We ran PBEsol+DMFT on MgMnHfSe4 (space group #74) and found that its largest lasting moment of a d shell in the paramagnet is 4.472 μB and its largest instantaneous moment of a d shell is 4.517 μB.

We ran GGA-PBEsol on FeCo3Ni2 (space group #12) and found that its lowest optical phonon at the zone centre (negative if imaginary) is 121.5 cm⁻¹.

We ran r2SCAN+SOC on an As-on-Bi substitution (As_Bi) in Au4InBiSb2 (space group #139) (1-in-4 replacement) and found that its density of states within about 0.4 eV of the Fermi level is 0.456 states/eV per atom.

We ran HSE on a (010) film of AcLaS4 (about 8 Å thick (on the ordered crystal's own axes), with Lu for the outermost Ac) and found that its electron affinity is 3.11 eV.

When ZrMoWO8 (space group #156) is calculated with rev-vdW-DF2, the calculated band gap is 3.22 eV.

When a Br-on-F substitution (Br_F) (3-fold site) in Na2CrF4 (space group #14) (1-in-16 replacement) is calculated with PBEsol+DMFT, the largest lasting moment of a d shell in the paramagnet is 3.933 μB and the largest instantaneous moment of a d shell is 3.966 μB.

We ran r²SCAN on the (110) surface of Ti2TaIr (space group P4/mmm) (4.4 Å film) and found that its mean distance to the nearest neighbour is 2.590 Å, its distance between the film's outermost nuclei is 2.357 Å and its shortest distance between two atoms is 2.553 Å.

When the (110) surface of V4Mo4Cr (space group I4/mmm) (6.4 Å film) is calculated with MACE-MPA-0 (machine-learned potential), the surface energy is 2.79 J/m2.

When a Ni-on-Fe substitution (Ni_Fe) (site 1 of 2) in Rb4K2Fe2O5 (space group #8) (1-in-4 replacement) is calculated with GGA-PBEsol, the net spin moment of the cell is 2 μB and the largest spin moment on one atom is 2.970 μB.

When a neutral In-site vacancy (V_In) (site 2 of 4) in In7As5Sb2 (space group #71) (28-atom cell, chemical potentials of the pure elements) is calculated with PET-OMat-S (machine-learned potential), the formation energy is 1.36 eV.

When a neutral As-on-S antisite in a sheet of SiAsS (36-atom cell) is calculated with GGA-PBEsol, the electron affinity is 5.00 eV.

When Rb2PdI6 (space group #87) is calculated with r²SCAN, the electron effective mass is 0.47 m_e.

When the (100) surface of YFePdSi2 (space group I-4m2) (11.8 Å film) is calculated with HSE, the density of states within about 0.2 eV of the Fermi level is 0.320 states/eV per atom, the spin polarisation near the Fermi level is 24.33 % and the largest spin moment on one atom is 2.926 μB.

When an In-on-Zn substitution (In_Zn) in MnNi6Zn (space group #123) (1-in-4 replacement) is calculated with r²SCAN (remark: doubtful), the substitution energy is 0.45 eV.

When a neutral Pt-site vacancy (V_Pt) in SrScPt2In (space group #119) (25-atom cell, chemical potentials of the pure elements) is calculated with optB88-vdW (remark: doubtful: it includes the strain energy of another functional's geometry), the formation energy is 2.49 eV.

When a neutral Co-site vacancy (V_Co) (next to 3 Al and 9 Co) in Co5Al (space group #189) (36-atom cell, Al-rich growth conditions) is calculated with r²SCAN, the formation energy is 1.44 eV.

We ran MACE-MPA-0 (machine-learned potential) on a Pt2Ag(10-10) slab (space group #164) (11.9 Å thick film) and found that its surface energy is 1.51 J/m2.

We ran r²SCAN on W3Co2Al3 (space group P-62m) and found that its density of states within about 0.4 eV of the Fermi level is 0.692 states/eV per atom.

When a slab model of the (101) surface of Sr6Sb3O2 (thickness: approx. 15 Å, indexing: ordered cell, substitution: S for outermost O) is calculated with r²SCAN, the work function is 3.46 eV.

When a neutral Pd-on-Ag antisite (Pd_Ag) (site 3 of 3) in Pd3Ag5 (space group #65) (32-atom cell, Ag-rich growth conditions) is calculated with PET-MAD-S 1.6 (machine-learned potential), the formation energy is 0.23 eV.

When In6NP3As2 (space group #8) is calculated with GGA-PBEsol, the bulk modulus is 67 GPa.

When NiPd5InSn (space group Amm2) is calculated with r²SCAN, the mean distance from Pd to its 12 nearest neighbours is 2.802 Å.

When FrLiZnSe2 (space group #119) is calculated with DD-r2SCANH, the calculated band gap is 3.40 eV.

When the (11-20) surface of YZrPSe (space group R3m) (7.5 Å film) is calculated with mBEEF, the density of states within about 0.2 eV of the Fermi level is 0.515 states/eV per atom.

We ran vdW-DF-C09 on LiCrBr4 (space group #10) and found that its bulk modulus is 25 GPa.

We ran GGA-PBEsol on a KAgInCl6(100) slab (space group #5) (13.8 Å thick film) and found that its surface energy is 0.13 J/m2.

When a neutral Si-on-Ge antisite (Si_Ge) (site 1 of 2) in GeSi5 (space group #146) (48-atom cell, Si-rich growth conditions) is calculated with HSE (remark: doubtful: it includes the strain energy of another functional's geometry), the formation energy is 0.08 eV.

We ran HSE06+D3 on a free-standing 2D crystal of BiSbS3 (space group #12) (1L) and found that its calculated band gap is 2.05 eV.

When Pd4Co3NiGe4 (space group #121) is calculated with r²SCAN, the volume is 13.5 Å³/atom.

When La3Bi2Te (space group P-3m1) is calculated with DFT-LDA, the density of states within about 0.4 eV of the Fermi level is 0.448 states/eV per atom.

We ran GGA-PBEsol on the (100) surface of K2CdGeO4 (space group I-4) (11.8 Å film) and found that its electron affinity is 3.51 eV.

When an As-on-Sn substitution (As_Sn) (site 3 of 3) in AuCu7Sn8 (space group #10) (1-in-16 replacement) is calculated with r²SCAN, the lattice constant a is 5.085 Å, the lattice constant b is 8.297 Å, the lattice constant c is 7.202 Å, the mean distance from the doped site to its 6 nearest neighbours is 2.617 Å and the change in volume per atom is -0.838 %.